O_P in free-standing monolayer phosphorene; r²SCAN+rVV10 (remark: such values missed their lab check); transition level ε(+1/0) measured from the VBM -0.28 eV; transition level ε(+1/0) measured down from the CBM 1.31 eV; (+1/0) charge transition level relative to the vacuum level -5.47 eV; transition level ε(0/-1) measured from the VBM 0.80 eV; transition level ε(0/-1) measured down from the CBM 0.24 eV; (0/-1) charge transition level relative to the vacuum level -4.40 eV
adsorbed AlBr2I on the Al-terminated γ-TiAl(110) surface; rev-vdW-DF2 (remark: this method missed its lab check); ΔE_ads (negative for stable adsorption) -2.19 eV; ΔE_form (ref. Al(s), HBr(g), HI(g), H2(g)) -5.09 eV
amorphous GaZnO_x (Ga/Zn = 2/1), Ga atom (bonded to 5 O; 3.18 Å from the defect) at an O vacancy (charge 0; the missing O was bonded to 2 Ga and 1 Zn; nearest metals Ga at 1.5 Å, Ga at 1.7 Å, Zn at 2.2 Å, Ga at 3.2 Å and Ga at 3.3 Å); r2SCAN (remark: such values missed their lab check; a learned potential made the glass); ⁷¹Ga quadrupole coupling constant (C_Q) 13.7 MHz; asymmetry η_Q of the quadrupole coupling tensor 0.74
amorphous Si2N2O with 1.7 NH2, 3.4 OH and 3.4 NH per nm², reaction NH2* + H2O2 → OOH* + NH3 (surface group's replacement), 1.18 nm² cell; r²SCAN+rVV10 (remark: not checked against measurements; its edge-sharing tetrahedra may be unusually reactive; one patch of a glass that a learned potential made); surface reaction barrier from the adsorbed reactant, E_act 0.65 eV; saddle-point energy relative to the separated reactants -0.14 eV; backward barrier from an intermediate 0.96 eV
dissociative attachment of a free electron to SiClBrI2 (gas phase, products SiClBrI⁻ and I); ωB97M-V//ωB97X-D3(BJ) (remark: not checked against measurements); 0 K thermochemical threshold energy -0.30 eV
a single Ir adatom on Ir(111) with Cu in a quarter of its top layer; RPBE (remark: the same calculation in r2SCAN+rVV10 missed its lab check on metal adatoms; the added element's arrangement is assumed); adsorption energy referenced to the isolated gas-phase atom (negative if bound) -5.285 eV
gas-phase oxidative addition of SiH4 to Ru(CH2CHCHCH2)(CO)2 to form RuH(CH2CHCHCH2)(SiH3)(CO)2; ωB97X-D3(BJ) (remark: the bond is only partly broken in the product); S(products) − S(reactants) at 298 K and 1 bar -154.3 J/(mol K); zero-point vibrational energy contribution to the heat of reaction 9.5 kJ mol⁻¹
polar orthorhombic (Pca2_1) ZrO2, Ge on 6.25% of cation sites, uncompensated O vacancies on 1.56% of O sites, stress-free, one Zr30Ge2O63 SQS, homogeneous ferroelectric reversal along the tetragonal-mediated path; r²SCAN+rVV10; mean anion displacement relative to the cations 0.445 angstrom; average dynamical charge per anion along the switching path -1.99 e
the gas-phase dissociative electron attachment e⁻ + SbH2(OMe) → SbH2 + OCH3⁻; ωB97M-V//ωB97X-D3(BJ) (remark: not checked against measurements); 0 K thermochemical threshold energy 1.19 eV
0.50 ML O/W(110) in the (2×1) phase (3-fold hollow sites), inhibitor layer of (dimethylamino)trimethylsilane (bound by SiMe3(NMe2) → SiC3H9* + C2H6N*), 1.70 nm² periodic slab model; optB88-vdW//r²SCAN+rVV10 (remark: r2SCAN+rVV10 missed its lab check on layers' densities and losses; sensitive to the site); saturation coverage θ_sat (filled until no sites remain or further molecules gain over 0.8 eV less than the first) 1.2 molecules per nm²
tetragonal Ta4N3 (No. 139), dissolved Ru, ordered alloy, rich limits from the elemental phases or the onset of spontaneous vacancy formation, competing phases neglected; PBEsol on r²SCAN geometries (remark: the same calculation in r2SCAN missed its lab check); Ta-rich equilibrium activation enthalpy of diffusion via V_Ta, with its most stable site as the zero of energy 4.71 eV; activation energy for Ta-vacancy-mediated diffusion at equilibrium under N-rich conditions, referenced to the most stable site 3.70 eV
lone Ru adatom on the Sb-alloyed Cu(111) surface, with Sb in 25% of top-layer sites; RPBE (remark: not checked against measurements; the adatom is metastable, as it's lower once it enters or rearranges the surface; the added element's arrangement is assumed); adatom migration barrier for hopping in the most favourable direction 0.366 eV; E_exch, barrier for swapping with a top-layer atom 0.645 eV
Σ41 (540)[001] symmetric tilt grain boundary in fcc Al; RPBE (remark: not checked against measurements); separation energy 1.51 J/m^2
amorphous organosilicate dielectric (SiCOH) averaging 0.67 methyl groups per silicon atom (simulated as Si27C18O45H54), one H2O molecule, at the transition state in the bottleneck of one cell, centered 2.37 Å from the nearest atom of the unperturbed glass, shortest contact H···H 2.08 Å; r²SCAN+rVV10 (remark: the glass is a bond-switching model; a lower path may be missing); molecular Bader charge -0.01 e; greatest distance between bonded atoms of the molecule 0.966 angstrom; maximum displacement d_max of any glass atom 0.30 angstrom; E_strain (glass) 0.03 eV
GaAs, Si-Si pair (Si_As–Si_Ga), charge 0, C3v symmetry, atom: the other of the defect's two Si, with 1 Si and 3 As as neighbours; r2SCAN; on-site IFC along the stiffest principal axis (rest of the lattice fixed) 13.7 eV/Å²; intermediate principal value of the onsite force-constant tensor Φ_ii (all other atoms clamped) 11.3 eV/Å²; self-force constant along the softest principal axis with the rest of the lattice frozen 11.3 eV/Å²
SiO2 on pseudomorphic Si0.75Ge0.25(110) with the in-plane lattice constant of Si, Si dangling bond (backed by three Si, a centre of the Pb family) near the interface, 0.9 Å into the Si0.75Ge0.25 from interface 1, total charge 0, reaction: Si• + HCl → Si-Cl + H; r2SCAN (remark: one path at one site in one model; the released atom ends up bonded, not free; only H's modes are counted; not checked against measurements); ZPE correction to the forward barrier (H) -0.147 eV; ZPE(TS) − ZPE(initial state), D isotope -0.104 eV; zero-point energy correction to the reverse barrier for hydrogen -0.161 eV; ZPE correction to the reverse activation energy (D) -0.114 eV; zero-point vibrational energy (ZPVE) correction to the energy of reaction, with H 0.015 eV; difference in zero-point energy between products and reactants, with deuterium 0.010 eV
the gas-phase dissociation WEtCl5 → WCl5 + C2H5; ωB97M-V//ωB97X-D3(BJ) (remark: not checked against measurements); energy required to break the bond at T = 0 K 0.79 eV
Mo(110)/a-SiO2/Mo(110) stack with 1.8 extra O atoms per nm², Si atom (bonded to 3 O at 1.66 to 1.67 Å and 1 Mo at 2.62 Å; 2.1 Å into the amorphous SiO2 from the electrode's outer plane) in a stack; LAK ΔSCF on r²SCAN geometries (remark: atoms' shifts narrowly missed their lab check; one small model of the interface; the stack has a lower, rebuilt form; the shift's zero is unsure by a few tenths of an eV; the frozen core made Si's shifts 12% too large in test molecules); ΔBE(Si 2p) vs. the mean in amorphous SiO2 at 3–5.5 Å from the metal -2.22 eV
an O vacancy in amorphous In-Ga oxide (In:Ga = 2:1), 180-atom sample no. 1; HSE06 (relaxed in HSE06) + transition-state theory with r²SCAN prefactors (remark: a learned potential made the glass; not checked against measurements); E_a(D) of the defect (q = +2, 100–400 °C) 1.24 eV; log10 D_0 (cm²/s), q = +2, 100–400 °C -0.5
α-Ga2O3 (No. 167), Cu replacing Ga; HSE06; nearest-neighbour Cu–O distance, charge state +2 1.93 angstrom; Cu dopant offset from the lattice site at q = +2 0.22 angstrom; nearest-neighbour Cu–O distance, charge state +1 1.94 angstrom; Cu dopant offset from the lattice site at q = +1 0.15 angstrom; nearest-neighbour Cu–O distance, charge state 0 1.95 angstrom; Cu dopant offset from the lattice site at q = 0 0.07 angstrom
dissociation of adsorbed AlH3F into AlH2F* and H* on Al-terminated Al3Ti(110); rev-vdW-DF2 (remark: this method puts whole depositions too far uphill); reaction energy E_rxn, non-interacting separate adsorbates -0.10 eV
O vacancy with one extra N atom near the interface between (001)-oriented bixbyite In2O3 and an amorphous Al2O3 overlayer, within non-crystalline Al2O3, 5.2 Å from interface no. 1; HISS (remark: one site in one model; the defect moves or rebonds away from this site; not checked against measurements); BE w.r.t. free N atom (positive = bound, E_F at bixbyite In2O3 CB edge) 5.88 eV
ligand substitution reaction [Ga(H2O)6]³⁺ + CH4N2S → [Ga(CH4N2S)(H2O)5]³⁺ + H2O in water, ligand, in any protonation state: thiourea; ωB97M-V/SMD//B3LYP-D4 with 12 explicit outer waters plus a DLPNO-CCSD(T) correction found without them (remark: the same calculation in ωB97M-V/SMD missed its lab check; the method's mean absolute error on like measurements is 2.3 log units; a structure keeps a stray imaginary mode); log10 of the association constant at 25 °C -2.2
amorphous InGaZnO4 of low density (5.24 g/cm³), H atom (neighbours In at 1.79 Å (which has 4 O), In at 2.14 Å (5 O); nearest O at 2.62 and 2.77 Å) at an O vacancy holding two H (charge +1; as two H on metals; the missing O was bonded to 2 In and 2 Zn; nearest metals In at 2.0 Å, In at 2.2 Å, Zn at 2.2 Å, Zn at 2.3 Å and Ga at 3.4 Å); LAK on r²SCAN geometries (remark: a learned potential made the glass; this form is never the stable one in HSE06); isotropic hyperfine coupling a_iso(¹H) 0.6 MHz; weakest principal hyperfine coupling to the hydrogen-1 nucleus -0.3 MHz; second-strongest principal hyperfine coupling to the hydrogen-1 nucleus -1.2 MHz; ¹H A-tensor principal value (largest by absolute value) 3.3 MHz
hcp Ru(10-10) under a thin melt-quenched Ta layer, coverage 26 atoms/nm², average of 2 configurations, top two substrate layers 0.78 Å apart as cut, 92 Å² surface cell; r2SCAN (remark: not checked against measurements; a learned potential made the layer; so thin a layer can crystallize, which makes the result depend on the cell; the samples are probably one ordered structure); share of surface-reflected electrons that conserve k∥ 0.79; electron interband reflection coefficient 0.46
a-In–Ga–Zn–O with cation ratio In:Ga:Zn = 3:1:2, In atom (bonded to 5 O; 3.85 Å from the defect) at an O vacancy (charge +2; the missing O was bonded to 3 In and 1 Zn; nearest metals In at 2.4 Å, In at 2.5 Å, In at 2.6 Å, Zn at 2.8 Å and In at 3.5 Å); HSE06 on r²SCAN geometries (remark: such values missed their lab check, which had only other elements; a learned potential made the glass); indium-115 quadrupolar coupling C_Q 365 MHz
vacant N site near the interface of Si3N4 on both polar faces of GaN, 1.2 Å into the amorphous Si3N4 from interface 1, the Ga face, (0001), of GaN against Si3N4, total charge +2, reaction: H in the N vacancy → the vacancy + H on a nearby anion; HSE06 (remark: one path at one site in one model; a higher saddle may be missing; more than one step, with one saddle converged; the products have a lower arrangement; not checked against measurements); E_TS − E_FS 2.43 eV
reaction SiBr* + H* → HBr* + Si* on Si-terminated C54-TiSi2(111); harmonic transition-state theory on rev-vdW-DF2 (remark: this method missed its lab check on barriers; the surface itself rearranges; only an estimate, as no saddle converged); log10 k_b (s⁻¹ per site, unit coverages) at 300 °C 9.6
CrOF2⁺ formation from gas-phase CrO2F2 (e⁻ + CrO2F2 → CrOF2⁺ + O + 2e⁻); r²SCAN-D4//ωB97X-D3(BJ) (remark: not checked against measurements; the double hybrid and the other functionals disagree); 0 K thermochemical threshold energy 15.52 eV
aqueous Si-Si bond oxidation reaction SiF3-Si(SiH3)3 + H2O2 (cluster model of silicon), stepwise oxidation mechanism, 3 additional explicit waters, etchant concentration 1 mol/L; PBE0-D3(BJ)/SMD//B3LYP-D4 (remark: this method missed its lab check; the change with temperature is unreliable); decadic logarithm of the Eyring–Polanyi rate per bond in s⁻¹ at 80 °C with etchant at 1 mol dm⁻³ 5.0
the reaction MoO2Cl* → MoOCl* + O* on Si-terminated tetragonal MoSi2(112); harmonic transition-state theory on optB88-vdW//rev-vdW-DF2 (remark: the same calculation in rev-vdW-DF2 missed its lab check on barriers; the surface itself rearranges; the saddle has no imaginary mode on a rigid slab); log10(k_1/s⁻¹), forward step, T = 200 °C 3.6; log10(k_1/s⁻¹), forward step, T = 300 °C 5.2; log10(k_1/s⁻¹), forward step, T = 400 °C 6.3
H/Si(111) at a coverage of one H on every top-layer Si atom, etch step (*Si)SiBr3 + H2O(g) → *SiH + SiBr3(OH)(g) (H2O breaking the last Si-Si back bond), lateral cell size: 1.15 nm²; HSE06-D3(BJ)//r²SCAN+rVV10 (remark: not checked against measurements); adsorption energy of the pre-reaction complex (negative if exothermic) -0.19 eV; net energy change from isolated reactants to isolated products -0.13 eV; final-state energy relative to the separated reactants (products still adsorbed) -0.60 eV; E_des of the gaseous product 0.47 eV